Computed values

r²SCAN+rVV10 predicts that orthorhombic SnScSe₃ in Cmc2₁, No. 36 has a nearest-neighbour Sc–Se distance of 2.66 Å and a nearest-neighbour Sn–Se distance of 2.66 Å.
DFT (r2SCAN) gives Cu17In2 in R-3m a smallest copper–copper separation d_min of 2.40 Å and a nearest-neighbour Cu–In distance of 2.90 Å.
DFT (r2SCAN) predicts that ZrGeTe in P4/nmm has a smallest germanium–germanium separation d_min of 2.66 Å, a nearest-neighbour Zr–Ge distance of 2.87 Å and a nearest-neighbour Zr–Te distance of 2.97 Å.
DFT (r2SCAN) gives hexagonal Gd₂CBr in P6₃/mmc, No. 194 a nearest-neighbour Gd–C distance of 2.51 Å and a nearest-neighbour Gd–Br distance of 3.14 Å.
r²SCAN+U predicts that monoclinic manganese metasilicate in C2/c, No. 15 has a nearest-neighbour Si–O distance of 1.61 Å and a nearest-neighbour Mn–O distance of 2.05 Å.
r²SCAN+rVV10 gives monoclinic PbBF₄Br in C2/m, No. 12 a nearest-neighbour B–F distance of 1.37 Å, a nearest-neighbour Pb–F distance of 2.52 Å and a nearest-neighbour Pb–Br distance of 2.83 Å.
DFT (r2SCAN) predicts that tetragonal dizirconium silicide in I4/mcm, No. 140 has a smallest silicon–silicon separation d_min of 2.65 Å and a nearest-neighbour Zr–Si distance of 2.83 Å.
DFT (r2SCAN) gives triclinic V₉Te₈ in P1, No. 1 a smallest vanadium–vanadium separation d_min of 2.60 Å and a nearest-neighbour V–Te distance of 2.73 Å.
r²SCAN+U gives rhombohedral NiSrF₆ in R-3m, No. 166 a nearest-neighbour Ni–F distance of 1.77 Å and a nearest-neighbour Sr–F distance of 2.65 Å.
r²SCAN+rVV10 gives trigonal Bi₂SbSe₃ in P-3m1, No. 164 a nearest-neighbour Bi–Se distance of 2.86 Å and a smallest antimony–antimony separation d_min of 2.88 Å.
DFT (r2SCAN) gives tetragonal MoTa₄C₄ in I4/m, No. 87 a nearest-neighbour Ta–C distance of 2.13 Å and a nearest-neighbour Mo–C distance of 2.19 Å.
DFT (r2SCAN) gives triclinic AlIn₃Cu₄Se₈ in P1, No. 1 a nearest-neighbour Cu–Se distance of 2.41 Å, a nearest-neighbour Al–Se distance of 2.42 Å and a nearest-neighbour In–Se distance of 2.60 Å.
DFT (r2SCAN) predicts that SrRu2O8 in R-3 has a nearest-neighbour Ru–O distance of 1.72 Å and a nearest-neighbour Sr–O distance of 2.53 Å.
r²SCAN+rVV10 gives monoclinic Y₆CN₂ in C2/m, No. 12 a nearest-neighbour Y–N distance of 2.40 Å and a nearest-neighbour Y–C distance of 2.46 Å.
r²SCAN+rVV10 predicts that monoclinic Bi₃Zn₂Ca₂ in C2/m, No. 12 has a nearest-neighbour Zn–Bi distance of 2.76 Å and a nearest-neighbour Ca–Bi distance of 3.17 Å.
r²SCAN+rVV10 predicts that monoclinic Y₂Br₂Cl in C2/m, No. 12 has a nearest-neighbour Y–Cl distance of 2.73 Å and a nearest-neighbour Y–Br distance of 2.85 Å.
DFT (r2SCAN) gives cubic NiCo₃Si₈ in Pm-3m, No. 221 a nearest-neighbour Co–Si distance of 2.30 Å and a nearest-neighbour Ni–Si distance of 2.32 Å.
r²SCAN+rVV10 gives SiSe in C2 a nearest-neighbour Si–Se distance of 2.31 Å.
DFT (r2SCAN) gives orthorhombic V₄CaO₁₀ in Pmm2, No. 25 a nearest-neighbour V–O distance of 1.58 Å and a nearest-neighbour Ca–O distance of 2.33 Å.
r²SCAN+rVV10 gives HfSe5 in Cmcm a smallest selenium–selenium separation d_min of 2.38 Å and a nearest-neighbour Hf–Se distance of 2.71 Å.
r²SCAN+rVV10 gives hexagonal CoHo₆Te₂ in P-62m, No. 189 a nearest-neighbour Ho–Co distance of 2.75 Å and a nearest-neighbour Ho–Te distance of 3.18 Å.
r²SCAN+rVV10 gives triclinic YPSe₃S in P-1, No. 2 a nearest-neighbour P–S distance of 2.07 Å, a nearest-neighbour P–Se distance of 2.16 Å and a nearest-neighbour Y–S distance of 2.80 Å.
DFT (r2SCAN) predicts that orthorhombic Zr₄GeN₂ in Cmcm, No. 63 has a nearest-neighbour Zr–N distance of 2.24 Å and a nearest-neighbour Zr–Ge distance of 2.67 Å.
r²SCAN+rVV10 gives CdIn4P4Se in R3m a nearest-neighbour Cd–P distance of 2.50 Å, a nearest-neighbour In–P distance of 2.54 Å and a nearest-neighbour In–Se distance of 2.61 Å.